Simulation summary

Task: estimate the CCSD(T)//ωB97X-D3(BJ) result for the gas-phase dissociative electron attachment e⁻ + SnMe3(O2CH) → SnMe3⁻ + O2CH (remark: not checked against measurements).
Answer: 0 K thermochemical limit for the reaction 2.82 eV

Q: What does r²SCAN+rVV10 give for Bi/Sc co-doped CaTiO3 perovskite (4 Bi replacing Ca and 4 Sc replacing Ti per 8 f.u.) (one quasi-random cell, stress-free, space group Cc, pseudocubic axes a ≤ b ≤ c) (remark: not checked against measurements)?
A: The a is 3.941 Å, the unit-cell edge length b is 3.941 Å, the unit cell parameter c is 3.958 Å and the formula unit volume Vfu is 61.46 Å³.

Q: What does RPBE-D3(0) on r²SCAN+rVV10 geometries give for an isolated Ar atom on unsupported graphene with a DV defect (at the transition state for passing through) (remark: bonds of the sheet break open; the top is a crossing of two spin states, not a saddle; the spin crossing may be too high)?
A: The net magnetic moment is 2 μB.

Task: estimate the HSE06 on r²SCAN geometries result for BAs (F-43m) (in shear on (001) along [100], other stresses relaxed) (remark: the same calculation in r2SCAN missed its lab check; a rough estimate, from a coarse k-mesh).
Answer: ideal shear strength (estimated at the r2SCAN peak strain) 40.2 GPa

Q: What does DFT-r2SCAN give for Be on Ga's site next to Si on Ga's site in wurtzite GaN (P63mc) (charge 0, atom: Be with 4 N at 1.77 to 2.02 Å, part of the defect)?
A: The ground-state partial charge on beryllium from Bader analysis is 1.71 e.

Task: estimate the HSE06-D3(BJ)//r²SCAN+rVV10 with a ωB97M-V cluster correction result for the etch step (*Ge)2(*SiH)GeH + I(g) → (*Ge)2(*SiH)Ge• + HI(g) (I• taking H) on Si0.5Ge0.5(100)-(2×1), with one H on each dimer atom (1.22 nm² cell) (remark: not checked against measurements; one random arrangement of the alloy; without the halogen atom's spin-orbit coupling).
Answer: ΔE_ads before reaction (negative if bound) -0.35 eV

Q: What does LC-ωPBE-D3(BJ)/SMD//B3LYP-D4 give for the Si–H bond of SiH2(CH3)–H, a cluster model of hydrogen-rich SiC or SiCO, cleaved by HF2⁻ in water (3 further explicit waters, etchant at 1 mol/L, associative path) (remark: this method missed its lab check)?
A: The Gibbs free energy of the reactant complex relative to the separated reactants at 25 °C is 28.7 kJ mol⁻¹, the free energy of the Si–F bond-forming transition state TS1 relative to the isolated reactants at 25 °C is 84.1 kJ mol⁻¹, the ΔG of the adduct intermediate with respect to the separate reactants at 25 °C is 80.3 kJ mol⁻¹ and the product-complex free energy at 25 °C, referenced to the free reactants is -45.4 kJ mol⁻¹.

Task: estimate the r²SCAN+rVV10//rev-vdW-DF2 result for the reaction CH3C(C)NCCHN* → CH3C(C)NC* + HCN* on Al/Co-terminated CoAl(110) precovered with 2.2 I per nm² (0.91 nm² cell) (remark: the same calculation in rev-vdW-DF2 missed its lab check on clean surfaces' barriers; the barrier may be too high, as the path starts above the reactants' lowest state; the energy of spin polarization is rev-vdW-DF2's; the program warned about an electronic state; the slab's lower magnetic state isn't used).
Answer: activation energy from the adsorbed reactant 1.52 eV and difference in gas-referenced transition-state energy between the covered and clean surfaces (covered − clean) 0.15 eV

Task: estimate the DFT-r2SCAN result for Ti on Ga's site at the Ga core of the 30° Shockley partial in GaAs (F-43m) (Burgers vector 1/6⟨112⟩, line along ⟨110⟩, glide plane (111), core structure: glide set, with its core atoms paired along the line, one defect per 16.0 Å of line).
Answer: nearest-neighbour distance of Ti in the bulk, charge state 0 2.51 Å, Löwdin charge of Ti in the bulk, charge state 0 0.92 e, Hirshfeld magnetic moment of Ti in the bulk in charge state 0 0.88 μB and relaxation volume in the bulk, charge state 0 5.9 Å³

Task: estimate the DD-r²SCAN result for C on La's site in hexagonal La2O3 (P-3m1) (net spin 0 μB at charge +1 and 1 μB at charge 0) (remark: one charge is never the lowest (negative U)).
Answer: trap level Et − Ev (+/0) 5.20 eV and trap depth Ec − Et (+/0) 0.83 eV

Task: estimate the DD-PBE0 on HSE06 geometries result for titanium at the hafnium position complexed with a native oxygen interstitial in baddeleyite-type hafnium(IV) oxide (charge -1, spin 1/2, about C1 symmetry, nucleus: Ti with 7 O at 1.86 to 2.52 Å, part of the defect, 3.61 Å from the atom with the most spin) (remark: not checked against measurements; this charge is never the stable one; the sign means little, as η is near 1).
Answer: e²qQ/h of ⁴⁷Ti -26.7 MHz

Q: What does DFT-r2SCAN give for nitrogen at the oxygen position complexed with niobium at the zirconium position in monoclinic zirconium(IV) oxide (charge 0, on the O site with 4 Zr at 2.15 to 2.27 Å)?
A: The Q_O (Bader, single atom at r = 3.7 Å from the defect centre) is -1.36 e, the Q_Zr (Bader, single atom at r = 4.6 Å from the defect centre) is 2.66 e and the Q_O (Bader, single atom at r = 4.7 Å from the defect centre) is -1.30 e.